DFT results

| Formula | Symmetry | Theory | Result |
|---|---|---|---|
| LaInSe2 | R3m | r²SCAN | lowest optical phonon at the zone centre (negative if imaginary) 37.43 cm⁻¹ |
| In2SnS5 | P1 | PBEsol | energy of formation -0.40 eV/atom |